[DFT-r2SCAN] amorphous indium gallium zinc oxide with an atomic ratio of In:Ga:Zn = 2:1:3, O atom (bonded to 4 Zn; 2.95 Å from the defect) at an O vacancy holding one H (charge +1; as H on metal; the missing O was bonded to 1 In and 2 Zn; nearest metals Zn at 1.8 Å, In at 2.0 Å, Zn at 2.6 Å, Zn at 3.4 Å and Zn at 3.4 Å) (remark: not checked against measurements; a learned potential made the glass; without the cell's charged background, about 0.2 eV higher per unit of positive charge; with the core hole its sign may differ): initial-state O 1s binding-energy shift (relative to its element's mean in the defect-free film) = 0.09 eV, initial-state O 1s binding-energy shift (relative to the same atom without the defect) = 0.21 eV
[DFT-r2SCAN] amorphous indium gallium zinc oxide with an atomic ratio of In:Ga:Zn = 1:2:1, O atom (neighbours Ga at 1.85 Å (which has 4 O), Zn at 1.92 Å (4 O), In at 2.06 Å (4 O); 3.04 Å from the defect) at an O vacancy holding one H (charge +1; as H on metal; the missing O was bonded to 1 In, 1 Ga and 1 Zn; nearest metals Zn at 2.0 Å, Ga at 2.0 Å, In at 2.9 Å, Ga at 3.1 Å and Ga at 3.2 Å) (remark: not checked against measurements; a learned potential made the glass; without the cell's charged background, about 0.2 eV higher per unit of positive charge; with the core hole its sign may differ): initial-state O 1s binding-energy shift (relative to its element's mean in the defect-free film) = 0.61 eV, initial-state O 1s binding-energy shift (relative to the same atom without the defect) = 0.36 eV
[DFT-r2SCAN] amorphous In-Ga-Zn oxide (In:Ga:Zn = 1:3:6), O atom (bonded to 2 Ga and 1 Zn; 2.73 Å from the defect) at an O vacancy (charge 0; the missing O was bonded to 2 Ga and 1 Zn; nearest metals Ga at 1.5 Å, Ga at 1.6 Å, Zn at 2.4 Å, Ga at 3.3 Å and Zn at 3.5 Å) (remark: not checked against measurements; a learned potential made the glass; with the core hole its sign may differ): initial-state O 1s binding-energy shift (relative to its element's mean in the defect-free film) = -0.12 eV, initial-state O 1s binding-energy shift (relative to the same atom without the defect) = 0.07 eV
[DFT-r2SCAN] amorphous Ga-Zn oxide (Ga:Zn = 2:1), O atom (bonded to 3 Ga; 3.85 Å from the defect) at an O vacancy (charge +2; the missing O was bonded to 2 Ga and 1 Zn; nearest metals Zn at 1.7 Å, Ga at 2.2 Å, Ga at 2.6 Å, Ga at 3.1 Å and Zn at 3.1 Å) (remark: not checked against measurements; a learned potential made the glass; includes a lasting rearrangement of the glass; without the cell's charged background, about 0.2 eV higher per unit of positive charge; with the core hole its sign may differ): initial-state O 1s binding-energy shift (relative to its element's mean in the defect-free film) = 0.70 eV, initial-state O 1s binding-energy shift (relative to the same atom without the defect) = 0.71 eV
[DFT-r2SCAN] amorphous indium gallium zinc oxide with an atomic ratio of In:Ga:Zn = 3:1:1, O atom (bonded to 2 In and 1 Ga; 2.91 Å from the defect) at interstitial H (charge +1; as a hydroxyl; nearest metals Zn at 2.2 Å, In at 2.4 Å, In at 2.6 Å, Ga at 2.6 Å and In at 2.9 Å) (remark: not checked against measurements; a learned potential made the glass; without the cell's charged background, about 0.2 eV higher per unit of positive charge; with the core hole its sign may differ): initial-state O 1s binding-energy shift (relative to its element's mean in the defect-free film) = 0.15 eV, initial-state O 1s binding-energy shift (relative to the same atom without the defect) = -0.03 eV
[DFT-r2SCAN] a-In-Ga-O (cation ratio In:Ga = 2:1), O atom (neighbours Ga at 1.88 Å (which has 5 O), Ga at 1.98 Å (6 O), In at 2.18 Å (5 O), In at 2.50 Å (4 O); 2.75 Å from the defect) at an O vacancy (charge 0; the missing O was bonded to 4 In; nearest metals In at 1.6 Å, In at 2.2 Å, In at 2.2 Å, In at 2.6 Å and In at 3.6 Å) (remark: not checked against measurements; a learned potential made the glass; with the core hole its sign may differ): initial-state O 1s binding-energy shift (relative to its element's mean in the defect-free film) = -0.03 eV, initial-state O 1s binding-energy shift (relative to the same atom without the defect) = 0.55 eV
[DFT-r2SCAN] amorphous In-Zn oxide (In:Zn = 1:5), O atom (bonded to 4 Zn; 2.81 Å from the defect) at an O vacancy (charge +2; the missing O was bonded to 4 Zn; nearest metals Zn at 1.9 Å, Zn at 2.0 Å, Zn at 2.1 Å, Zn at 2.9 Å and Zn at 3.3 Å) (remark: not checked against measurements; a learned potential made the glass; without the cell's charged background, about 0.2 eV higher per unit of positive charge; with the core hole its sign may differ): initial-state O 1s binding-energy shift (relative to its element's mean in the defect-free film) = -0.26 eV, initial-state O 1s binding-energy shift (relative to the same atom without the defect) = 0.13 eV
[DFT-r2SCAN] amorphous indium gallium zinc oxide with an atomic ratio of In:Ga:Zn = 1:1:4, O atom (bonded to 4 Zn; 3.47 Å from the defect) at an O vacancy (charge 0; the missing O was bonded to 1 In and 2 Zn; nearest metals Zn at 1.6 Å, Zn at 1.7 Å, In at 1.8 Å, Zn at 2.8 Å and In at 3.0 Å) (remark: not checked against measurements; a learned potential made the glass; with the core hole its sign may differ): initial-state O 1s binding-energy shift (relative to its element's mean in the defect-free film) = 0.38 eV, initial-state O 1s binding-energy shift (relative to the same atom without the defect) = -0.26 eV
[DFT-r2SCAN] amorphous In-Ga oxide (In:Ga = 1:5), O atom (neighbours Ga at 1.88 Å (which has 4 O), Ga at 1.88 Å (4 O), Ga at 1.94 Å (4 O)), defect-free, quenched sample 5 (remark: not checked against measurements; a learned potential made the glass): initial-state O 1s binding-energy shift (relative to its element's mean in the defect-free film) = 0.52 eV
[DFT-r2SCAN] amorphous In-Zn oxide (In:Zn = 1:1), O atom (bonded to 2 In and 1 Zn; 2.57 Å from the defect) at interstitial H (charge -1; as H on metal; nearest metals Zn at 1.6 Å, In at 1.9 Å, Zn at 2.2 Å, In at 3.2 Å and In at 3.2 Å) (remark: not checked against measurements; a learned potential made the glass; usually not the lowest form at this charge; without the cell's charged background, about 0.2 eV higher per unit of positive charge; with the core hole its sign may differ): initial-state O 1s binding-energy shift (relative to its element's mean in the defect-free film) = -0.30 eV, initial-state O 1s binding-energy shift (relative to the same atom without the defect) = -0.11 eV
[DFT-r2SCAN] amorphous In-Ga-Zn oxide (In:Ga:Zn = 5:1:6), O atom (bonded to 2 In and 2 Zn; 3.11 Å from the defect) at an O vacancy (charge 0; the missing O was bonded to 2 In and 2 Zn; nearest metals In at 1.8 Å, In at 1.9 Å, Zn at 2.0 Å, Zn at 2.6 Å and Ga at 3.7 Å) (remark: not checked against measurements; a learned potential made the glass; with the core hole its sign may differ): initial-state O 1s binding-energy shift (relative to its element's mean in the defect-free film) = 0.19 eV, initial-state O 1s binding-energy shift (relative to the same atom without the defect) = 0.15 eV
[DFT-r2SCAN] a-In-Ga-O (cation ratio In:Ga = 1:1), O atom (bonded to 3 In and 1 Ga; 2.42 Å from the defect) at interstitial H (charge -1; as H on metal; nearest metals Ga at 1.6 Å, In at 2.0 Å, Ga at 2.7 Å, In at 2.7 Å and Ga at 3.3 Å) (remark: not checked against measurements; a learned potential made the glass; usually not the lowest form at this charge; without the cell's charged background, about 0.2 eV higher per unit of positive charge; with the core hole its sign may differ): initial-state O 1s binding-energy shift (relative to its element's mean in the defect-free film) = 0.16 eV, initial-state O 1s binding-energy shift (relative to the same atom without the defect) = -0.22 eV
[DFT-r2SCAN] amorphous InGaZnO4 (cooled at 3 K/ps), O atom (bonded to 2 In, 1 Ga and 1 Zn; 3.08 Å from the defect) at an O vacancy with one H 2.3 Å away (charge -1; as H on metal; the missing O was bonded to 2 In and 1 Ga; the metals nearest to the vacant site are Ga at 1.4 Å, In at 1.8 Å, In at 2.2 Å, Ga at 3.3 Å and Zn at 3.5 Å) (remark: not checked against measurements; a learned potential made the glass; metals trap two of the electrons, and in HSE06 such forms are almost never as stable as charge +1; without the cell's charged background, about 0.2 eV higher per unit of positive charge; with the core hole its sign may differ): initial-state O 1s binding-energy shift (relative to its element's mean in the defect-free film) = 0.10 eV, initial-state O 1s binding-energy shift (relative to the same atom without the defect) = -0.26 eV
[DFT-r2SCAN] a-Ga-Zn-O (cation ratio Ga:Zn = 1:2), O atom (neighbours Zn at 1.93 Å (which has 4 O), Zn at 1.98 Å (4 O), Zn at 2.05 Å (5 O), Zn at 2.15 Å (4 O); 2.5 Å from the defect) at interstitial H (charge -1; as H on metal; nearest metals Zn at 1.6 Å, Zn at 1.7 Å, Zn at 2.0 Å, Zn at 2.7 Å and Zn at 3.4 Å) (remark: not checked against measurements; a learned potential made the glass; usually not the lowest form at this charge; without the cell's charged background, about 0.2 eV higher per unit of positive charge; with the core hole its sign may differ): initial-state O 1s binding-energy shift (relative to its element's mean in the defect-free film) = -0.89 eV, initial-state O 1s binding-energy shift (relative to the same atom without the defect) = -0.76 eV
[DFT-r2SCAN] a-In-Ga-O (cation ratio In:Ga = 3:1), O atom (bonded to 3 In and 1 Ga; 2.34 Å from the defect) at an O vacancy (charge +2; the missing O was bonded to 3 In and 1 Ga; nearest metals In at 2.1 Å, In at 2.2 Å, In at 2.6 Å, Ga at 2.6 Å and In at 3.6 Å) (remark: not checked against measurements; a learned potential made the glass; without the cell's charged background, about 0.2 eV higher per unit of positive charge; with the core hole its sign may differ): initial-state O 1s binding-energy shift (relative to its element's mean in the defect-free film) = 0.21 eV, initial-state O 1s binding-energy shift (relative to the same atom without the defect) = 0.11 eV
[DFT-r2SCAN] amorphous In-Zn oxide (In:Zn = 2:1), O atom (bonded to 2 In and 2 Zn; 3.97 Å from the defect) at interstitial H (charge -1; as H on metal; nearest metals Zn at 2.0 Å, In at 2.0 Å, Zn at 2.0 Å, Zn at 2.3 Å and Zn at 3.1 Å) (remark: not checked against measurements; a learned potential made the glass; it may ionize in a larger cell; usually not the lowest form at this charge; without the cell's charged background, about 0.2 eV higher per unit of positive charge; with the core hole its sign may differ): initial-state O 1s binding-energy shift (relative to its element's mean in the defect-free film) = -0.12 eV, initial-state O 1s binding-energy shift (relative to the same atom without the defect) = -0.06 eV